First-principles data

| compound | system | theory | remark | result |
|---|---|---|---|---|
| amorphous InGaZnO4 cooled from the melt at 270 K/ps | O atom (neighbours Ga at 1.80 Å (which has 4 O), Ga at 1.85 Å (4 O), In at 2.24 Å (6 O)), defect-free, melt-quenched sample 2, broadened by 1 eV, energy scale aligned to the experimental peak of ZnO | LAK with a full core hole on r2SCAN geometries | not checked against measurements; a learned potential made the glass | peak cross-section of the O K-edge absorption (1st of 2 peaks) 1.23 Mb; peak cross-section of the O K-edge absorption (2nd of 2 peaks) 0.60 Mb |
| bare Co(0001) | Si atom (in Cl2Si; bonded to 2 Cl, and to 3 Co of the surface) of reacted SiHCl3 (split into Cl2Si (on Co), H (on Co) and Cl (on Co)), coverage 1.19 per nm² | PBEsol ΔSCF on r2SCAN+rVV10 geometries | not checked against measurements; other products may be lower | core-level Si 2p3/2 binding-energy shift (relative to Si bonded to H and 3 Cl in gaseous SiHCl3, after adding the adsorbate-free surface's work function) -3.84 eV |
| CH2NH/W(110) | - | detailed balance with unit sticking on RPBE//rev-vdW-DF2 | the same calculation in rev-vdW-DF2 missed its lab check on binding energies | log10 of the desorption rate constant in s⁻¹ (200 °C) -2.8; log10 of the desorption rate constant in s⁻¹ (300 °C) 0.8; log10 of the desorption rate constant in s⁻¹ (400 °C) 3.2 |
| SiHI2(ads) on NiSi(111) (Ni/Si-terminated, precovered with Cp at 1.9 × 10¹⁴ cm⁻²) | 1.54 nm² of surface per periodic cell | rev-vdW-DF2 | this method missed its lab check on clean surfaces | formation energy (against HI(g), SiH4(g) and H2(g)) -2.91 eV |
| C_Co defect 1.9 Å beneath the Co/Si-terminated (110) surface of CoSi2 | - | r2SCAN+rVV10 on rescaled rev-vdW-DF2 geometries | the same calculation in rev-vdW-DF2 missed its lab check on pure metals | substitution energy (C taken from gaseous CH4 minus 2 H2, Co returned to ferromagnetic solid Co) 3.84 eV; segregation energy (from the like site 3.8 Å deep, negative if this site is favored) -0.43 eV |
| hydroxylated α-cristobalite SiO2(101) with 4.9 single silanols per nm² | reaction O-Hf(NEtMe)3* + H2O + H2O → O-Hf(NEtMe)2(OH)* + HNEtMe + H2O (co-reactant's ligand exchange; following O-H* + Hf(NEtMe)4 → O-Hf(NEtMe)3* + HNEtMe; the grafted Hf is bonded to one O and one OH of the surface), cell cross-section 1.63 nm² parallel to the surface | r2SCAN+rVV10 | - | length of the new Hf-O bond in the product 1.95 Å |
| O vacancy close to the Si(001)/Al2O3 interface | 0.2 Å into the amorphous Al2O3 from interface 1, the upper (001) face of Si against Al2O3, total charge +1, reaction: H in the O vacancy → the vacancy + H on a nearby anion | HSE06 + transition-state theory with a kT/h prefactor | one path at one site in one model; more than one step, with one saddle converged; not checked against measurements | log10 of the zero-point-corrected forward rate per second (at 125 °C) -10.0; log10 of the zero-point-corrected forward rate per second (at 400 °C) -0.4; log10 of the zero-point-corrected reverse rate per second (at 125 °C) -8.8; log10 of the zero-point-corrected reverse rate per second (at 400 °C) 0.3 |
| Ir_3 cluster supported on a WSe2 monolayer | best structure from the search, no reaction with the substrate | rev-vdW-DF2 | the same calculation in r2SCAN+rVV10 missed its lab check; rests on an intact structure that is metastable against reacting with the surface | energy to detach one atom as an isolated adatom 2.50 eV |